DFT results

## HfO2/nitrided SiO2 on Si(001), Hf atom (bonded to 7 O at 2.02 to 2.55 Å; 1.9 Å into the amorphous HfO2 from the SiO2/HfO2 interface nearest the channel's upper face) in a stack
PBEsol ΔSCF on HSE06 geometries results
remark: atoms' shifts narrowly missed their lab check; one small model of the interface; a final state kept from drawing electrons into an empty level; the frozen core made Hf's shifts 21% too large in test molecules
core-level Hf 4f binding-energy shift (relative to the mean line inside the amorphous HfO2): 0.37 eV
initial-state part of the Hf 4f shift (relative to the mean line inside the amorphous HfO2): 0.31 eV
final-state (screening) part of the Hf 4f shift (relative to the mean line inside the amorphous HfO2): 0.06 eV

## amorphous HfO2 between TiN(001) electrodes, Hf atom (bonded to 6 O at 1.95 to 2.50 Å and 1 N at 2.31 Å; bonded to the added O; 2.4 Å into the amorphous HfO2 from the electrode's outer plane) at interstitial O (1.9 Å into the amorphous HfO2 from the electrode's outer plane) in a stack
PBEsol ΔSCF on r²SCAN geometries results
remark: atoms' shifts narrowly missed their lab check; one small model of the interface; the stack has a lower, rebuilt form; includes a wider rearrangement of the stack; atoms move off their sites; without the defect, a final state screened by an electron from the metal, up to 1 eV under the poorly screened one; a final state screened by an electron from the metal, up to 1 eV under the poorly screened one; the frozen core made Hf's shifts 21% too large in test molecules
core-level Hf 4f binding-energy shift (relative to the same atom without the defect): 0.77 eV
initial-state part of the Hf 4f shift (relative to the same atom without the defect): 0.45 eV
final-state (screening) part of the Hf 4f shift (relative to the same atom without the defect): 0.32 eV

## A-lanthanum oxide, Sr-on-La substitution neighboring a Hf-on-La substitution, charge -2, on the O site with 4 La at 2.37 to 2.45 Å, atom: Hf with 6 O at 2.08 to 2.18 Å, part of the defect
HSE06 ΔSCF on r²SCAN geometries results
remark: such values missed their lab check, which had only other elements; the frozen core may make Hf's shifts 10 to 20% too large
core-level Hf 4f binding-energy shift (relative to Hf on La's site at charge +1): -0.68 eV

## ordered Hf0.5Zr0.5O2 (Pc, no. 7), La-on-Hf substitution neighboring a F-on-O substitution, polar orthorhombic phase, Hf and Zr in alternate (001) planes, charge 0, on the O site with 2 Hf at 2.04 to 2.13 Å and 1 Zr at 2.17 Å, atom: Hf with 6 O at 2.08 to 2.23 Å and 1 F at 2.10 Å, 2.1 Å from the defect
PBEsol ΔSCF on r²SCAN geometries results
remark: such values missed their lab check, which had only other elements; the frozen core may make Hf's shifts 10 to 20% too large
core-level Hf 4f binding-energy shift (relative to the perfect crystal): 0.27 eV

## monoclinic hafnium oxide, Zr-on-Hf substitution neighboring a N-on-O substitution, charge -1, on the O site with 4 Hf at 2.14 to 2.25 Å, atom: Hf with 6 O at 2.06 to 2.26 Å and 1 N at 2.12 Å, 2.1 Å from the defect
PBEsol ΔSCF on r²SCAN geometries results
remark: such values missed their lab check, which had only other elements; the frozen core may make Hf's shifts 10 to 20% too large
core-level Hf 4f binding-energy shift (relative to the perfect crystal): -0.59 eV

## α-alumina, Y-on-Al substitution neighboring a Hf-on-Al substitution, charge -1, atom: Hf with 6 O at 1.96 to 2.29 Å, part of the defect
HSE06 ΔSCF on r²SCAN geometries results
remark: such values missed their lab check, which had only other elements; the frozen core may make Hf's shifts 10 to 20% too large
core-level Hf 4f binding-energy shift (relative to Hf on Al's site at charge +1): -3.32 eV

## monoclinic HfO2(010) sandwiched between W(110) electrodes with 5.6 additional O atoms/nm², Hf atom (bonded to 6 O at 2.02 to 2.34 Å and 1 C at 2.23 Å; bonded to the added C; 3.1 Å into the monoclinic HfO2(010) from the electrode's outer plane) at C on O's site (1.5 Å outside the electrode's outer plane) in a stack
PBEsol ΔSCF on r²SCAN geometries results
remark: atoms' shifts narrowly missed their lab check; one small model of the interface; without the defect, a final state screened by an electron from the metal, up to 1 eV under the poorly screened one; a final state screened by an electron from the metal, up to 1 eV under the poorly screened one; the frozen core made Hf's shifts 21% too large in test molecules
core-level Hf 4f binding-energy shift (relative to the same atom without the defect): -0.50 eV
initial-state part of the Hf 4f shift (relative to the same atom without the defect): -0.29 eV
final-state (screening) part of the Hf 4f shift (relative to the same atom without the defect): -0.21 eV

## rhombohedral lanthanum aluminate, vacancy on the O sublattice neighboring a Hf-on-Al substitution, charge +1, atom: Hf with 5 O at 2.01 to 2.03 Å, part of the defect
HSE06 ΔSCF on r²SCAN geometries results
remark: such values missed their lab check, which had only other elements; the frozen core may make Hf's shifts 10 to 20% too large
core-level Hf 4f binding-energy shift (relative to Hf on Al's site at charge +1): -0.14 eV

## a-HfO2 on monolayer WS2, Hf atom (bonded to 6 O at 2.00 to 2.43 Å and 1 Cl at 2.44 Å; bonded to the added Cl; 2.6 Å into the amorphous HfO2 from the interface) at an O dangling bond (backed by two Hf) with Cl in place of the O (charge 0; 1.0 Å into the amorphous HfO2 from the interface) in a stack
HSE06 ΔSCF on HSE06+D3(BJ) geometries results
remark: atoms' shifts narrowly missed their lab check; one small model of the interface; the frozen core made Hf's shifts 21% too large in test molecules
core-level Hf 4f binding-energy shift (relative to the same atom without the defect): -0.12 eV

## a-HfO2 on monolayer WSe2, Hf atom (bonded to 6 O at 1.97 to 2.29 Å; 3.3 Å from the defect's centre; 3.2 Å into the amorphous HfO2 from the interface) at an O vacancy with added F (charge +1; 0.5 Å into the amorphous HfO2 from the interface) in a stack
HSE06 ΔSCF on HSE06+D3(BJ) geometries results
remark: atoms' shifts narrowly missed their lab check; one small model of the interface; includes a wider rearrangement of the stack; atoms move off their sites; the frozen core made Hf's shifts 21% too large in test molecules
core-level Hf 4f binding-energy shift (relative to the same atom without the defect): 0.05 eV

## monoclinic HfO2(010) between Pt(111) electrodes, Hf atom (bonded to 6 O at 1.98 to 2.69 Å and 1 F at 2.13 Å; bonded to the added F; 3.0 Å into the monoclinic HfO2(010) from the electrode's outer plane) at interstitial F (1.9 Å into the monoclinic HfO2(010) from the electrode's outer plane) in a stack
LAK ΔSCF on r²SCAN geometries results
remark: atoms' shifts narrowly missed their lab check; one small model of the interface; the frozen core made Hf's shifts 21% too large in test molecules
core-level Hf 4f binding-energy shift (relative to the same atom without the defect): 0.14 eV

## HfO2-covered Si(001), Hf atom (bonded to 5 O at 1.99 to 2.29 Å and 1 Si at 3.15 Å; 3.2 Å from the defect's centre; 2.3 Å into the amorphous HfO2 from the interface) at a Si dangling bond (backed by three Si) (charge -1; 0.3 Å into the Si from the interface) in a stack
PBEsol ΔSCF on HSE06 geometries results
remark: atoms' shifts narrowly missed their lab check; one small model of the interface; without the defect, a final state kept from drawing electrons into an empty level; the frozen core made Hf's shifts 21% too large in test molecules
core-level Hf 4f binding-energy shift (relative to the same atom without the defect): -0.20 eV
initial-state part of the Hf 4f shift (relative to the same atom without the defect): -0.03 eV
final-state (screening) part of the Hf 4f shift (relative to the same atom without the defect): -0.17 eV